Calculated properties

When BiGaO₃ (R3c, no. 161) is calculated with GGA-PBEsol, the net magnetic moment is 0.00 μB per atom.

When MgHg₂ZnSe₄ (I-42m, no. 121) is calculated with r²SCAN, the net magnetic moment is 0.00 μB per atom.

When Ba2CeS4 (Pbam) is calculated with r²SCAN+rVV10, the net magnetic moment is 0.00 μB per atom.

We ran r²SCAN on Ru₄Nb₁₀O₇ (P4/mmm, no. 123) and found that its net magnetic moment is 0.00 μB per atom.

We ran r²SCAN on LuScAl₂O₆ (P2₁/m, no. 11) and found that its net magnetic moment is 0.00 μB per atom.

We ran r²SCAN+U on V₈O₈(CO₂)F₈ (P-1, no. 2) and found that its net magnetic moment is 0.59 μB per atom.

When KCuZnAs (R3m) is calculated with r²SCAN+rVV10 (remark: the magnetic order is undecided), the net magnetic moment is 0.17 μB per atom.

When MgAlON (I4₁md, no. 109) is calculated with r²SCANh, the net magnetic moment is 0.00 μB per atom.

When V₂Mo₂O₁₁ (C2/m, no. 12) is calculated with r²SCAN+U, the net magnetic moment is 0.00 μB per atom.

When Ba3PdO4 (Immm) is calculated with r²SCAN+rVV10, the net magnetic moment is 0.00 μB per atom.

When Na₂CuTiO₄ (P-1, no. 2) is calculated with r²SCAN+U (remark: the magnetic order is undecided), the net magnetic moment is 0.12 μB per atom.

We ran r²SCAN+U on CuTiO₃ (P2₁/c, no. 14) and found that its net magnetic moment is 0.00 μB per atom.

We ran r²SCAN on Sc₄ZrC₂N₃ (R-3m, no. 166) and found that its net magnetic moment is 0.00 μB per atom.

When TaSe₂ (P-6m2, no. 187) is calculated with optB86b-vdW, the net magnetic moment is 0.00 μB per atom.

We ran r²SCAN+rVV10 on ScSbO₃ (R-3, no. 148) and found that its net magnetic moment is 0.00 μB per atom.

We ran r²SCAN+rVV10 on Mo₃Sb₂Te₃ (C2/m, no. 12) and found that its net magnetic moment is 0.00 μB per atom.